Calculations on zirconium iron silicide (Zr6FeSi2) in P-62m, #189 with DFT-r2SCAN yield a Zr 4d PDOS at EF (states/eV/Zr atom) of 1.06, a Fe 3d PDOS at EF (states/eV/Fe atom) of 0.82 and a Si 3p PDOS at EF (states/eV/Si atom) of 0.18.
With r2SCAN+rVV10, we obtain for NiZrSnSe3 in Cmcm a Ni 3d PDOS at EF (states/eV/Ni atom) of 0.13, a Zr 4d PDOS at EF (states/eV/Zr atom) of 0.29, a Sn 5s PDOS at EF (states/eV/Sn atom) of 0.002, a Sn 5p PDOS at EF (states/eV/Sn atom) of 0.007 and a Se 4p PDOS at EF (states/eV/Se atom) of 0.067.
Calculations on C4SbZr6 in Cmcm, #63 with DFT-r2SCAN yield a Zr 4d PDOS at EF (states/eV/Zr atom) of 0.28, a C 2p PDOS at EF (states/eV/C atom) of 0.051, a Sb 5s PDOS at EF (states/eV/Sb atom) of 0.002 and a Sb 5p PDOS at EF (states/eV/Sb atom) of 0.13.
With r2SCAN+rVV10, we obtain for La4P2Te in R-3m, #166 a La 5d PDOS at EF (states/eV/La atom) of 0.65, a La 4f PDOS at EF (states/eV/La atom) of 0.066, a P 3p PDOS at EF (states/eV/P atom) of 0.051, a Te 5s PDOS at EF (states/eV/Te atom) of 0.001 and a Te 5p PDOS at EF (states/eV/Te atom) of 0.060.
With DFT-r2SCAN, we obtain for NbNi5Ga4 intermetallic in P4/mmm, #123 a Nb 4d PDOS at EF (states/eV/Nb atom) of 1.07, a Ni 3d PDOS at EF (states/eV/Ni atom) of 0.57, a Ga 4s PDOS at EF (states/eV/Ga atom) of 0.046 and a Ga 4p PDOS at EF (states/eV/Ga atom) of 0.23.
With DFT-r2SCAN, we obtain for RhPt5Sn2 in Pbam a Rh 4d PDOS at EF (states/eV/Rh atom) of 1.11, a Pt 5d PDOS at EF (states/eV/Pt atom) of 0.61, a Sn 5s PDOS at EF (states/eV/Sn atom) of 0.002 and a Sn 5p PDOS at EF (states/eV/Sn atom) of 0.025.
With DFT-r2SCAN, we obtain for Ti3Ru2Ag intermetallic in P4/mmm, #123 a Ti 3d PDOS at EF (states/eV/Ti atom) of 0.94, a Ru 4d PDOS at EF (states/eV/Ru atom) of 0.23 and an Ag 4d PDOS at EF (states/eV/Ag atom) of 0.11.
Calculations on Mg3Rh4Bi intermetallic in R-3m, #166 with DFT-r2SCAN yield a Rh 4d PDOS at EF (states/eV/Rh atom) of 0.33, a Bi 6s PDOS at EF (states/eV/Bi atom) of 0.039 and a Bi 6p PDOS at EF (states/eV/Bi atom) of 0.16.
With DFT-r2SCAN, we obtain for scandium nickel silicide (Sc2Ni6Si) in C2/m, #12 a Sc 3d PDOS at EF (states/eV/Sc atom) of 0.31, a Ni 3d PDOS at EF (states/eV/Ni atom) of 0.42 and a Si 3p PDOS at EF (states/eV/Si atom) of 0.28.
Calculations on TiTa14W intermetallic in Cmmm, #65 with DFT-r2SCAN yield a Ti 3d PDOS at EF (states/eV/Ti atom) of 1.80, a Ta 5d PDOS at EF (states/eV/Ta atom) of 1.00 and a W 5d PDOS at EF (states/eV/W atom) of 0.50.
Calculations on tantalum niobium gallium carbide (Ta4Nb2Ga3C3) in C2/c, #15 with DFT-r2SCAN yield a Ta 5d PDOS at EF (states/eV/Ta atom) of 0.61, a Nb 4d PDOS at EF (states/eV/Nb atom) of 0.78, a Ga 4s PDOS at EF (states/eV/Ga atom) of 0.006, a Ga 4p PDOS at EF (states/eV/Ga atom) of 0.13 and a C 2p PDOS at EF (states/eV/C atom) of 0.065.
Calculations on yttrium tantalum ruthenium silicide (Y2TaRu5Si2) in P4/mbm, #127 with DFT-r2SCAN yield an Y 4d PDOS at EF (states/eV/Y atom) of 0.21, a Ta 5d PDOS at EF (states/eV/Ta atom) of 0.23, a Ru 4d PDOS at EF (states/eV/Ru atom) of 0.27 and a Si 3p PDOS at EF (states/eV/Si atom) of 0.19.
Calculations on Zr8Co2RhCu intermetallic in C222, #21 with DFT-r2SCAN yield a Zr 4d PDOS at EF (states/eV/Zr atom) of 1.06, a Co 3d PDOS at EF (states/eV/Co atom) of 0.71, a Rh 4d PDOS at EF (states/eV/Rh atom) of 0.29 and a Cu 3d PDOS at EF (states/eV/Cu atom) of 0.11.
Calculations on La2Ag3Al5 intermetallic in Ibam, #72 with DFT-r2SCAN yield a La 5d PDOS at EF (states/eV/La atom) of 1.00, a La 4f PDOS at EF (states/eV/La atom) of 0.073, an Ag 4d PDOS at EF (states/eV/Ag atom) of 0.074 and an Al 3p PDOS at EF (states/eV/Al atom) of 0.35.
Calculations on Ti3V2Mo3 intermetallic in Immm, #71 with DFT-r2SCAN yield a Ti 3d PDOS at EF (states/eV/Ti atom) of 1.21, a V 3d PDOS at EF (states/eV/V atom) of 1.41 and a Mo 4d PDOS at EF (states/eV/Mo atom) of 0.82.
Calculations on NdPdScTe3 in P21/m with r2SCAN+rVV10 yield a Nd 5d PDOS at EF (states/eV/Nd atom) of 0.085, a Pd 4d PDOS at EF (states/eV/Pd atom) of 0.072, a Sc 3d PDOS at EF (states/eV/Sc atom) of 0.086, a Te 5s PDOS at EF (states/eV/Te atom) of 0.001 and a Te 5p PDOS at EF (states/eV/Te atom) of 0.037.
With DFT-r2SCAN, we obtain for La2Ir2In3 intermetallic in C2/m, #12 a La 5d PDOS at EF (states/eV/La atom) of 0.62, a La 4f PDOS at EF (states/eV/La atom) of 0.086, an Ir 5d PDOS at EF (states/eV/Ir atom) of 0.38, an In 5s PDOS at EF (states/eV/In atom) of 0.048 and an In 5p PDOS at EF (states/eV/In atom) of 0.39.
With DFT-r2SCAN, we obtain for Ni2CuAl intermetallic in Cmmm, #65 a Ni 3d PDOS at EF (states/eV/Ni atom) of 0.40, a Cu 3d PDOS at EF (states/eV/Cu atom) of 0.17 and an Al 3p PDOS at EF (states/eV/Al atom) of 0.26.
Calculations on Sc2Ir2Zn intermetallic in Immm, #71 with DFT-r2SCAN yield a Sc 3d PDOS at EF (states/eV/Sc atom) of 0.54, an Ir 5d PDOS at EF (states/eV/Ir atom) of 0.34 and a Zn 3d PDOS at EF (states/eV/Zn atom) of 0.016.
With DFT-r2SCAN, we obtain for Nb8V intermetallic in I4/mmm, #139 a Nb 4d PDOS at EF (states/eV/Nb atom) of 1.05 and a V 3d PDOS at EF (states/eV/V atom) of 1.06.
With DFT-r2SCAN, we obtain for barium scandium iridium oxide (Ba2ScIrO6) in Fm-3m, #225 a Ba 5d PDOS at EF (states/eV/Ba atom) of 0.050, a Sc 3d PDOS at EF (states/eV/Sc atom) of 0.097, an Ir 5d PDOS at EF (states/eV/Ir atom) of 1.48 and an O 2p PDOS at EF (states/eV/O atom) of 0.18.
With DFT-r2SCAN, we obtain for MoMn2 intermetallic in P6_3/mmc, #194 a Mo 4d PDOS at EF (states/eV/Mo atom) of 0.85 and a Mn 3d PDOS at EF (states/eV/Mn atom) of 0.62.
With DFT-r2SCAN, we obtain for Ni2Au2In intermetallic in P4/mbm, #127 a Ni 3d PDOS at EF (states/eV/Ni atom) of 0.73, an Au 5d PDOS at EF (states/eV/Au atom) of 0.088, an In 5s PDOS at EF (states/eV/In atom) of 0.12 and an In 5p PDOS at EF (states/eV/In atom) of 0.17.
With DFT-r2SCAN, we obtain for ordered SrCu2Sn1.5Ge0.5 in P-4m2, #115 a Sr 4d PDOS at EF (states/eV/Sr atom) of 0.38, a Cu 3d PDOS at EF (states/eV/Cu atom) of 0.12, a Sn 5s PDOS at EF (states/eV/Sn atom) of 0.050, a Sn 5p PDOS at EF (states/eV/Sn atom) of 0.54, a Ge 4s PDOS at EF (states/eV/Ge atom) of 0.090 and a Ge 4p PDOS at EF (states/eV/Ge atom) of 0.41.
Calculations on TiMnCo2 in P4/mmm with DFT-r2SCAN yield a Ti 3d PDOS at EF (states/eV/Ti atom) of 0.27, a Mn 3d PDOS at EF (states/eV/Mn atom) of 0.13 and a Co 3d PDOS at EF (states/eV/Co atom) of 0.091.
With DFT-r2SCAN, we obtain for barium manganese arsenide (BaMn3As3) in P6_3/m, #176 a Ba 5d PDOS at EF (states/eV/Ba atom) of 0.076, a Mn 3d PDOS at EF (states/eV/Mn atom) of 0.21, an As 4s PDOS at EF (states/eV/As atom) of 0.009 and an As 4p PDOS at EF (states/eV/As atom) of 0.15.
Calculations on calcium silicide (CaSi2) in P6_3mc, #186 with DFT-r2SCAN yield a Ca 3d PDOS at EF (states/eV/Ca atom) of 0.15 and a Si 3p PDOS at EF (states/eV/Si atom) of 0.065.
With DFT-r2SCAN, we obtain for CaRh3GaSi in P-6m2 a Ca 3d PDOS at EF (states/eV/Ca atom) of 0.15, a Rh 4d PDOS at EF (states/eV/Rh atom) of 0.47, a Ga 4s PDOS at EF (states/eV/Ga atom) of 0.052, a Ga 4p PDOS at EF (states/eV/Ga atom) of 0.35 and a Si 3p PDOS at EF (states/eV/Si atom) of 0.32.
Calculations on AgGa6Al12 intermetallic in R-3, #148 with DFT-r2SCAN yield an Ag 4d PDOS at EF (states/eV/Ag atom) of 0.088, a Ga 4s PDOS at EF (states/eV/Ga atom) of 0.097, a Ga 4p PDOS at EF (states/eV/Ga atom) of 0.29 and an Al 3p PDOS at EF (states/eV/Al atom) of 0.23.
With DFT-r2SCAN, we obtain for hafnium nickel phosphide (Hf3Ni7P4) in C2/m, #12 a Hf 5d PDOS at EF (states/eV/Hf atom) of 0.42, a Ni 3d PDOS at EF (states/eV/Ni atom) of 0.44 and a P 3p PDOS at EF (states/eV/P atom) of 0.16.
Calculations on MgCo4In6 in I-42m with DFT-r2SCAN yield a Co 3d PDOS at EF (states/eV/Co atom) of 0.41, an In 5s PDOS at EF (states/eV/In atom) of 0.021 and an In 5p PDOS at EF (states/eV/In atom) of 0.11.
With r2SCAN+rVV10, we obtain for nickel cobalt telluride (Ni2CoTe3) in P2_1/m, #11 a Ni 3d PDOS at EF (states/eV/Ni atom) of 0.52, a Co 3d PDOS at EF (states/eV/Co atom) of 0.50, a Te 5s PDOS at EF (states/eV/Te atom) of 0.010 and a Te 5p PDOS at EF (states/eV/Te atom) of 0.42.